At the r2SCAN level, an added Sc atom in a-Si3N4 (q = +1, mean over supercells) (remark: a learned potential made the glass; the guest binds to a flaw of the glass in some cells) shows a Bader charge on the scandium (Sc) atom before migration of 1.90 e, a net spin moment at the start of migration of 0 μB, a distance from Sc to its nearest atom at the start of migration of 2.05 angstrom and a strain energy of the glass in the initial state of migration of 4.36 eV.
According to r²SCAN+rVV10, one Sc atom on a free-standing trigonal-prismatic (1H) WSe2 monolayer missing one Se atom from its upper face (as adsorbed, incident from above) has a Bader charge on the Sc atom of 1.39 e, a Hirshfeld spin moment of Sc of 0.32 μB, a total spin magnetic moment of 1 μB, a distance of closest approach between Sc and W atoms of 2.74 angstrom and a distance of closest approach between Sc and Se atoms of 2.93 angstrom.
According to r2SCAN, Sc_Si at the (111) CTB in cubic SiC (F-43m, cubic) (rotation twin, q = -1) has a Bader charge of Sc at the site nearest the fault plane of 1.74 e, a d_NN(Sc), site closest to fault plane of 2.105 angstrom, a Bader charge on Sc in the bulk-like region far from the fault of 1.73 e and a shortest bond length of Sc in the bulk-like region away from the fault of 2.102 angstrom.
At the r2SCAN level, Sc_Ru at the (111) CTB in cubic Ru (Fm-3m, cubic) shows a Bader charge of Sc at the site nearest the fault plane of 1.50 e, a d_NN(Sc), site closest to fault plane of 2.709 angstrom, a Bader charge on Sc in the bulk-like region far from the fault of 1.53 e, a shortest bond length of Sc in the bulk-like region away from the fault of 2.754 angstrom and a relaxation volume at a bulk-like site far from the fault plane of 6.0 Å3.
According to r²SCAN+rVV10, Sc single atom on pristine 1H-phase MoTe2 monolayer, free-standing (relaxed adsorption geometry) has a Bader charge on the Sc atom of 1.03 e, a Hirshfeld spin moment of Sc of 1.41 μB, a total spin magnetic moment of 3 μB and a distance of closest approach between Sc and Te atoms of 2.83 angstrom.
At the r2SCAN level, Sc on Cu's site at the extrinsic stacking fault on (111) in Cu (Fm-3m) shows a Bader charge of Sc at the site nearest the fault plane of 1.51 e, a d_NN(Sc), site closest to fault plane of 2.602 angstrom, a Bader charge on Sc in the bulk-like region far from the fault of 1.51 e, a shortest bond length of Sc in the bulk-like region away from the fault of 2.601 angstrom and a relaxation volume at a bulk-like site far from the fault plane of 9.4 Å3.
At the r²SCAN+rVV10 level, one Sc atom on free-standing graphene with a divacancy whose 4 rim atoms are each terminated by one H (relaxed adsorption geometry) shows a Bader charge on the Sc atom of 1.65 e, a Hirshfeld spin moment of Sc of 0.00 μB, a total spin magnetic moment of 0 μB, a distance of closest approach between Sc and H atoms of 2.12 angstrom and a distance of closest approach between Sc and C atoms of 2.24 angstrom.
According to r2SCAN, Sc_Cd at the (111) CTB in cubic CdTe (F-43m, cubic) (rotation twin, q = +1) has a Bader charge of Sc at the site nearest the fault plane of 1.69 e, a d_NN(Sc), site closest to fault plane of 2.805 angstrom, a Bader charge on Sc in the bulk-like region far from the fault of 1.69 e and a shortest bond length of Sc in the bulk-like region away from the fault of 2.809 angstrom.
According to r2SCAN, the Al_Sc defect in C-type Sc2O3 (charge 0, on the Sc site with 6 O at 2.12 Å, atom: Sc with 6 O at 2.11 to 2.13 Å, 4.9 Å from the defect) has a ground-state Bader charge of Sc of 2.08 e and a shift in the QTAIM atomic charge of Sc from its value in the defect-free crystal of 0.00 e.
According to r²SCAN (VASP), Sc_Al at the (111) CTB in cubic Al3Sc (Pm-3m, cubic) (twin and matrix are mirror images) has a Bader charge of Sc at the site nearest the fault plane of 1.2 e, a minimum Sc–Al separation for the site nearest the fault plane of 2.873 angstrom, a distance of the Sc atom from its nominal position when occupying the site nearest the fault plane of 0.21 angstrom, a Bader charge on Sc in the bulk-like region far from the fault of 1.2 e, a minimum Sc–Al distance far from the fault plane of 2.906 angstrom and a distance of the Sc atom from its ideal site in the bulk-like region far from the fault of 0.01 angstrom.
According to r2SCAN, Sc on Zn's site at the I1 stacking fault on (0001) in ZnO (P63mc) (charge +1) has a Bader charge of Sc at the site nearest the fault plane of 2.02 e, a d_NN(Sc), site closest to fault plane of 1.987 angstrom, a Bader charge on Sc in the bulk-like region far from the fault of 2.03 e and a shortest bond length of Sc in the bulk-like region away from the fault of 1.988 angstrom.
At the r2SCAN level, an added Sc atom in a-SiO2 (q = +3, average of the lowest-energy sites of the cells) (remark: a learned potential made the glass) shows a Bader charge on the Sc atom of 2.17 e and a total spin magnetic moment of 0 μB.